{"compound": "non-crystalline In-Zn oxide of metal composition In:Zn = 1:5", "system": "O atom (bonded to 1 In and 3 Zn; 3.33 Å from the defect) at interstitial H (charge -1; as a hydroxyl; nearest metals Zn at 2.3 Å, Zn at 2.3 Å, Zn at 2.6 Å, Zn at 2.7 Å and Zn at 2.9 Å)", "method": "LAK on r2SCAN geometries", "remark": "such values missed their lab check; a learned potential made the glass; it may ionize in a larger cell; metals trap two of the electrons, and in HSE06 such forms are almost never as stable as charge +1", "¹⁷O quadrupolar coupling constant C_Q [MHz]": 2.64}
{"compound": "H2/hydroxylated wz-ZnO(0001) with a bridging OH coverage of 5.6 nm⁻²", "system": "molecularly adsorbed at 0.92 per nm²", "method": "ωB97M-V//r2SCAN+rVV10", "remark": "not checked against measurements; the slab has an unscreened polarization field", "adsorption energy (negative if bound) [eV]": -0.11}
{"compound": "NH2/H-terminated AlN(10-10) (one NH2 on each top-layer Al, one H on each top-layer N)", "system": "C atom (in CH3Al; bonded to 3 H and Al) of the adsorbed product of the step N-H* + N-AlMe2* → (N)2AlMe* + CH4 (earlier: AlMe3 monomer binds at N-H and loses Me as CH4), surface concentration Γ = 1.08 nm⁻²", "method": "PBEsol ΔSCF on r2SCAN+rVV10 geometries", "remark": "its lab check passed, but had no case like this; the product may have lower forms", "binding energy E_b of the carbon 1s level with respect to the vacuum level of the surface without adsorbates (calibrated to one measured line) [eV]": 287.98}
{"compound": "the gas-phase oxidative addition Ru(C6H6) + HCl → RuH(C6H6)Cl", "method": "ωB97M-V//ωB97X-D3(BJ) (ωB97X-V for some structures)", "remark": "this method missed its lab check on activation energies; spin-contaminated", "activation enthalpy at 298 K relative to the separated reactants on the singlet surface [kJ/mol]": -8.1}
{"compound": "rutile GeO2", "system": "substitutional Al impurity at the Ge site, q = -1, defect density 1×10²⁰ cm⁻³, without phonon-carrier scattering", "method": "HSE06 (partly with r2SCAN force constants) + T-matrix and Boltzmann transport", "remark": "the same calculation in r2SCAN missed its lab check on dopants that give free carriers", "mean phonon-defect scattering rate τ⁻¹ at 1.5 THz from the mass perturbation V_M alone [ns⁻¹]": 0.058, "mean phonon-defect scattering rate τ⁻¹ at 2 THz from the mass perturbation V_M alone [ns⁻¹]": 0.18, "mean phonon-defect scattering rate τ⁻¹ at 3 THz from the mass perturbation V_M alone [ns⁻¹]": 0.95, "mean phonon-defect scattering rate τ⁻¹ at 4 THz from the mass perturbation V_M alone [ns⁻¹]": 3.8, "mean phonon-defect scattering rate τ⁻¹ at 6 THz from the mass perturbation V_M alone [ns⁻¹]": 29, "mean phonon-defect scattering rate τ⁻¹ at 8 THz from the mass perturbation V_M alone [ns⁻¹]": 55}
{"compound": "gas-phase dissociation TiCp(OMe)3⁻ → Ti(OMe)3 + Cp⁻", "method": "ωB97M-V//ωB97X-D3(BJ)", "remark": "not checked against measurements", "reaction energy for dissociation at 0 K [eV]": 1.75}
{"compound": "gas-phase protolysis Cu(acac)2 + N2H4 → Cu(NH2NH)(acac) + Hacac", "system": "Hacac: acetylacetone (enol), acac: acetylacetonate", "method": "ωB97X-D3(BJ)", "d(Cu–N) of the new bond in the first product [angstrom]": 1.90, "Mayer's bond order for the new copper-nitrogen bond in the first-listed product": 0.64, "Hirshfeld atomic charge of copper in product 1 [e]": 0.32, "H-O distance (new bond, second product) [angstrom]": 1.01, "Mayer bond order (MBO) of the newly formed H–O bond in the second product": 0.86}
{"compound": "NH2/NH-terminated amorphous Si3N4 (4.3 NH2/nm², 4.3 NH/nm²)", "system": "reaction Mo(CO)6 → MoC6O6(NH2)* (in which the surface's Si-N bond parts, with what it took from the surface in brackets) at a full inhibitor layer of butanal (bound by butanal → C4H8O*; 0.9 per nm²), A = 1.16 nm² per cell", "method": "HSE06-D3(BJ)//r2SCAN+rVV10", "remark": "not checked against measurements; from a constrained structure, not a true saddle; its edge-sharing tetrahedra may be unusually reactive; one patch of a glass that a learned potential made; the slab has a lower form", "E_TS relative to the separated reactants [eV]": 0.77, "reaction barrier from the adsorbed state [eV]": 1.47, "E_TS(inhibited) − E_TS(uninhibited), each at its best site [eV]": -0.10}
{"compound": "bare Pt(111) slab", "system": "reaction [C5H14NSi]* + MoO2Cl2 → Cl* + [C5H14NSi]MoO2Cl* at a full inhibitor layer of (dimethylamino)trimethylsilane (bound by SiMe3(NMe2) → SiC5H14N* + ½ H2; 1.8 per nm²), supercell area 1.67 nm², p_gas = 10 Pa", "method": "transition-state theory on r2SCAN+rVV10", "remark": "not checked against measurements; from a constrained structure, not a true saddle; the top may be a constrained point on the way into the layer; with estimated vibrations", "log10 of the attempt frequency for reaction from the adsorbed state in s⁻¹ at 400 °C": 12.6, "decadic logarithm of the rate coefficient in s⁻¹ for reaction out of the adsorbed state at 400 °C": 10.4}
{"compound": "polar orthorhombic Hf0.5Zr0.5O2 with Ce substituting for 6.25% of the cations", "system": "(001) film with ε_xx = ε_yy = +1% in the film plane, one quasirandom Hf15Zr15Ce2O64 supercell, monodomain, index 1 for the long axis, index 3 for the polarization direction relative to fluorite", "method": "DFT-LDA", "remark": "not checked against measurements", "effective piezoelectric coefficient d33,f of a clamped film along the film normal [pm/V]": -5.49}
{"compound": "the product complex of the gas-phase ligand exchange Al(CH3)2Cl + Zn(C2H5)2 → Al(C2H5)(CH3)Cl + Zn(C2H5)(CH3)", "system": "singlet", "method": "PW6B95-D3(BJ)//ωB97X-D3(BJ)", "remark": "not checked against measurements", "enthalpy minus the summed enthalpies of the isolated reactants, all at 298 K [kJ/mol]": -65.0}
{"compound": "amorphous TiO2 film surface with an areal OH density of 4.1/nm²", "system": "reaction O-H* + HfCp2Cl2 → O-Hf(C5H5)2Cl* + HCl (HfCp2Cl2 = dichlorobis(cyclopentadienyl)hafnium), supercell area 1.46 nm², p_gas = 10 Pa", "method": "transition-state theory on optB88-vdW//r2SCAN+rVV10", "remark": "not checked against measurements; one patch of a glass that a learned potential made", "k_B T² d ln k_des/dT for the gaseous product at 250 °C [eV]": 0.59, "common logarithm of k_des in s⁻¹ for the volatile product at 250 °C": 9.5}
{"compound": "free-standing graphene with a six-atom hole (one ring) whose 6 rim atoms each carry one H", "system": "in a periodic sheet of 72 atoms", "method": "r2SCAN+rVV10", "net spin magnetic moment μ_s [Bohr magnetons]": 0.00, "radius of the widest straight channel through the sheet (to the nuclei) [Å]": 1.81, "out-of-plane buckling [Å]": 0.01, "largest displacement of an atom as the defect relaxes [Å]": 0.12}
{"compound": "amorphous Al2O3 between Mo(110) electrodes with 6.2 more O per nm²", "system": "Mo atom (bonded to 1 H at 1.89 Å, 1 O at 2.14 Å and 6 Mo at 2.61 to 3.21 Å; bonded to the added H; in the electrode's outer plane) at interstitial H (1.1 Å outside the electrode's outer plane) in a stack", "method": "LAK ΔSCF on r2SCAN geometries", "remark": "atoms' shifts narrowly missed their lab check; one small model of the interface; the stack has a lower, rebuilt form", "molybdenum 3d5/2 photoelectron binding energy E_b below the Fermi level, calibrated to one experimental reference line [eV]": 228.24, "ΔE_B(Mo 3d) relative to the electrode-interior average without the defect [eV]": 0.13}
{"compound": "α-quartz SiO2", "system": "substitutional Nb impurity at the Si site, charge -1, spin 1, about C2 symmetry, nucleus: Si with 4 O at 1.58 to 1.63 Å, 3.2 Å from the atom with the most spin, mean of 2 alike", "method": "PBEsol on HSE06 geometries", "remark": "the isotropic part lacks core polarization", "A_iso(²⁹Si) [MHz]": -10.3, "²⁹Si dipolar hyperfine coupling T (A∥ = a_iso + 2T) [MHz]": -0.74}
{"compound": "monolayer WS2 on a polar monolayer of CuInP2S6", "system": "2×2 on 1×1 cells, the polar layer strained to fit, as the polar layer's dipole switches from away from WS2 to toward it", "method": "optB86b-vdW", "remark": "not checked against measurements", "ΔE/A [meV/Å²]": -1.50, "variation of the out-of-plane electrostatic potential step Δφ (upper vacuum minus lower vacuum) [V]": 0.830, "Δ[E_VBM(WS2) − E_VBM(polar layer)] [eV]": -0.376, "ΔCBO (WS2 CBM − polar-layer CBM) [eV]": -0.451, "change in the average electrostatic potential at the WS2 atoms relative to that at the polar-layer atoms [V]": 0.401}
{"compound": "sublimation Ti2(C6H15NSi)2(NMe2)4(s) → Ti2(C6H15NSi)2(NMe2)4(g) (C6H15NSi has SMILES CC[Si]([N-2])(CC)CC)", "system": "molecular crystal, space group P21/c, Z = 2 in the primitive cell", "method": "rev-vdW-DF2", "remark": "this method missed its lab check on differences between like compounds", "change in zero-point vibrational energy (ZPVE) upon sublimation [kJ/mol]": -0.5}
{"compound": "Mn dopant on the Hf site at the 180° (010) domain wall in orthorhombic Pca2_1 Hf0.5Zr0.5O2", "system": "wall: locally Pbca with tetragonal pattern reversed and polar layers in register, cation order: alternating planes along c, charge: 0, defect position: (0, 0, 0) in nonpolar parent cell, wall area per defect: 53 Å², wall motion: O crosses cation plane", "method": "r2SCAN+rVV10", "remark": "not checked against measurements", "energy barrier for the DW to step through the point defect, easy direction of motion [eV]": 0.795, "domain-wall step barrier through the defect, harder direction [eV]": 1.037, "overall activation energy for the domain wall to cross the defect, easier direction [eV]": 1.063, "overall barrier to wall passage through the defect, higher-barrier direction [eV]": 1.064, "energy barrier for moving the defect-free domain wall over the same wall area [eV]": 0.743}
{"compound": "zinc-blende AlP", "space_group": "F-43m", "system": "substitutional Cu impurity at the Al site, q = -2, defect density 1×10²⁰ cm⁻³, without phonon-carrier scattering", "method": "HSE06 (partly with r2SCAN force constants) + T-matrix and Boltzmann transport", "remark": "the same calculation in r2SCAN missed its lab check on dopants that give free carriers", "κ_L (300 K, defect mass perturbation only) [W/(m K)]": 68.6}
{"compound": "α-MoTe2", "system": "substitutional Sb impurity at the Te site", "method": "HSE06 hybrid DFT", "remark": "a further charge may be stable; not checked against measurements", "highest stable charge state [e]": 0.00, "minimum stable charge state [e]": -1}
{"compound": "CH3CH* → CH2CH* + H* on the Si-terminated Mo3Si(110) surface", "method": "harmonic transition-state theory on RPBE//rev-vdW-DF2", "log10 of the forward rate constant in s⁻¹ at 200 °C": 6.5, "log10 of the forward rate constant in s⁻¹ at 300 °C": 7.6, "log10 of the forward rate constant in s⁻¹ at 400 °C": 8.3, "lg(k_rev/s⁻¹) at 300 °C, site-normalised, unit coverages": 11.0}
{"compound": "the aqueous cleavage of the Si-O bond of Si(OH)3-OC2H5 (a cluster model of deposited SiO2) by acid hydrolysis with H3O⁺", "system": "3 further explicit waters, etchant at 1 mol/L, associative path", "method": "PBE0-D3(BJ)/SMD//B3LYP-D4", "remark": "this method missed its lab check; probably too high, as the hydronium must stay beside the bond", "effective activation Gibbs energy at 25 °C (maximum rise above the lowest preceding minimum, reactants included) [kJ/mol]": 69.2, "log10 of the Eyring rate constant per bond (s⁻¹) at 25 °C and 1 M etchant": 0.7}
{"compound": "F-covered Al(111) at a coverage of 3.6 F atoms/nm², starting from the clean surface", "system": "surface area of 0.83 nm² per cell", "method": "r2SCAN+rVV10", "remark": "a rebuilt layer, which a real surface needn't reach; from a provisional projection", "baseline mean ICOHP per surviving Al–Al back bond, prior to modification, surface Al that goes on to bond 1 added F [eV]": -1.97, "final-state average ICOHP of the unbroken back bonds to Al of surface Al atoms having 1 added F neighbours [eV]": -1.77}
{"compound": "non-crystalline Ga-Zn oxide of metal composition Ga:Zn = 2:1", "system": "O atom (of a hydroxyl; neighbours Zn at 1.94 Å (which has 4 O), Zn at 2.03 Å (3 O), Zn at 2.10 Å (4 O); H at 0.984 Å; 0.98 Å from the defect) at interstitial H (charge -1; as a hydroxyl; nearest metals Zn at 2.6 Å, Zn at 2.6 Å, Zn at 2.6 Å, Zn at 2.7 Å and Zn at 2.7 Å)", "method": "HSE06 ΔSCF on r2SCAN geometries", "remark": "a learned potential made the glass; metals trap two of the electrons, and in HSE06 such forms are almost never as stable as charge +1; includes a lasting rearrangement of the glass; without the cell's charged background, about 0.2 eV higher per unit of positive charge", "O 1s core-level binding energy shift relative to the O average in the defect-free film [eV]": 0.51}
{"compound": "wurtzite AlN alloyed with Be and Si at 12.5% and 12.5% of the cation sites, respectively", "system": "zero pressure, one Al36Be6Si6N48 SQS", "method": "DFT-LDA", "κ_⊥ (static, perpendicular to c, fixed strain)": 8.67, "static dielectric constant parallel to c at constant strain, ε_∥^S": 10.27}
{"compound": "gaseous Zr(NMe2)3(iPr-amd)", "system": "iPr-amd: N,N'-diisopropylacetamidinato", "method": "PBE0-D3(BJ)", "dipole moment of the molecule, μ [D]": 2.71, "highest occupied molecular orbital (HOMO) energy [eV]": -5.32, "computed HOMO/LUMO gap, ΔE_H-L [eV]": 4.96, "E_ZPVE [kJ/mol]": 1281.1, "standard molar entropy at 298 K [J/(mol K)]": 773, "harmonic IR peak position of the most intense band [cm^-1]": 1590}
{"compound": "SiH2Cl2 on the TiN(111) surface with a full monolayer of O substituting for the next N layer", "system": "molecularly adsorbed at 1.08 per nm²", "method": "r2SCAN+rVV10", "remark": "not checked against measurements; an idealized termination", "adsorption energy (negative if bound) [eV]": -0.36}
{"compound": "TiCl4 adsorbed on the clean Ni(111) surface", "system": "molecularly adsorbed at 1.20 per nm²", "method": "r2SCAN+rVV10", "remark": "this method missed its lab check; at best metastable, as a reacted form is lower in r2SCAN+rVV10", "adsorption energy (negative if bound) [eV]": -2.69}
{"compound": "loss of one I atom from adsorbed AlFI2 to the Al/Rh-terminated RhAl(110) surface, leaving AlFI* and I*", "method": "r2SCAN+rVV10//rev-vdW-DF2", "remark": "the same calculation in rev-vdW-DF2 missed its lab check", "transition-state energy referenced to the vapor-phase reactant [eV]": -3.23}
{"compound": "pristine RuAl(110)", "system": "surface Al atom (bonded to 6 Ru and 3 Al, and to Cl of the adsorbate; level with the adsorbate-free surface's top heavy atom) beside reacted AlCl3 (split into AlCl2 (on Ru) and Cl (on Al and Ru)), surface concentration Γ = 1.00 nm⁻²", "method": "r2SCAN+rVV10", "remark": "other products may be lower", "shortest Al–Ru bond length [angstrom]": 2.52, "longest Al–Ru bond [angstrom]": 2.69, "smallest bond length d(Al–Al) [angstrom]": 2.85, "longest Al–Al bond length [angstrom]": 3.01, "length of the Al-Cl bond to the adsorbed species [angstrom]": 2.42}
{"compound": "a free-standing (112) film of 8 cation layers cut from tetragonal (P42/nmc) ZrO2", "system": "indexed on a 3.6 × 3.6 × 5.2 Å cell, with 1 NH3 taken up on each face per 37 Å² cell", "method": "r2SCAN+rVV10", "remark": "not checked against measurements; it may have no barrier to the lower form; sensitive to the arrangement of H; only metastable", "effective coordination number in cation layer 7, counted from the surface with the higher vacuum level": 6.1, "effective coordination number in cation layer 8, counted from the surface with the higher vacuum level": 5.7}
{"compound": "amorphous phase of In-Ga-Zn-O with 1:3:2 cation stoichiometry", "system": "O atom (bonded to 2 Ga and 1 Zn; 2.91 Å from the defect) at an O vacancy holding two H (charge 0; as two H on metals; the missing O was bonded to 2 In and 1 Ga; nearest metals In at 1.8 Å, Ga at 1.8 Å, In at 2.3 Å, Ga at 3.1 Å and Ga at 3.2 Å)", "method": "r2SCAN meta-GGA", "remark": "such values missed their lab check; a learned potential made the glass", "¹⁷O quadrupolar coupling constant C_Q [MHz]": -4.14, "η (EFG)": 0.53}